Computed values

rev-vdW-DF2//r²SCAN+rVV10 predicts that the reaction O-H* + SiMe3(OEt) → O-SiMe2(OEt)* + CH4 (first ligand exchange) on α-cristobalite SiO2(101) with 4.9 Q3 silanols (single Si-OH) per nm² (slab model with a 1.63 nm² lateral cell) (remark: r2SCAN+rVV10 missed its lab check on barriers) has an activation barrier relative to the adsorbed state of 1.94 eV, a transition-state energy relative to the separated reactants of 1.12 eV, a reverse barrier from the adsorbed products of 3.12 eV and an overall kinetic barrier for reaction and desorption (largest cumulative climb between any state and a later one) of 1.94 eV.

ωB97M-V//r²SCAN+rVV10 with a CCSD(T) cluster correction predicts that the reaction SiCl2(g) + H* → SiHCl2* (insertion in a surface bond) at a surface Si atom on H-covered Si(001)-2×1, strained by +3.0% in its plane (2.51 nm² cell) (remark: not checked against measurements) has an activation barrier relative to the adsorbed state of 0.77 eV, a transition-state energy relative to the separated reactants of 0.18 eV, a reverse barrier of 2.15 eV and a ΔE‡_overall, largest rise from any state to a subsequent one of 0.77 eV.